## Zr3Ru4Sb (R-3m), (10-11) slab, terminated by a half layer of Sb over Ru
r²SCAN results
specific surface energy: 1.88 J m⁻²

## CoBi3 (P21/c), (011) slab, terminated by Bi over Bi and Bi
r²SCAN+rVV10 results
specific surface energy: 0.33 J m⁻²

## brownmillerite-type Sr2MnGaO5, (110) slab, terminated by a half layer of Mn over SrO
r²SCAN+U results
specific surface energy: 1.30 J m⁻²

## C6H8ClCuN2 (C2/c), (20-1) surface, ending in half a plane of H over NH, C, C, C, H, CuC, 2 H, HCl, CH, C, N, N, C, CH, HCl, 2 H, CuC, H, C, C, C, NH, 4 H and NH
r²SCAN+rVV10 results
specific surface energy: 0.24 J m⁻²

## Ag2InSnS4 (Pmn21), (110) slab, terminated by Sn over S
r²SCAN+rVV10 results
specific surface energy: 0.31 J m⁻²

## ErCd3 (Cmcm), (001) surface, ending in ErCd3 over ErCd3
r²SCAN results
specific surface energy: 0.93 J m⁻²

## BaRuGe (P4/nmm), (001) surface, ending in Ba over Ge
r²SCAN+rVV10 results
specific surface energy: 0.24 J m⁻²

## Zn2Fe(PO4)2·4H2O (P21/c), (001) slab, terminated by O (out of PO) over O, H, P (out of PO) and H
r²SCAN+U results
specific surface energy: 0.57 J m⁻²